Computed values

Calculations on a Nb-on-Al substitution in monoclinic ordered Sc₀.₁₂₅Al₀.₈₇₅N in Cm (an ordered alloy, on the 2a site with 4 N neighbours at a mean 1.91 Å) with r²SCAN (remark: the spin is unsure) yield a local moment on the Nb atom (charge 0, in its PAW sphere) of 1.24 μB and a local moment on the Nb atom (charge -1, in its PAW sphere) of 0.57 μB.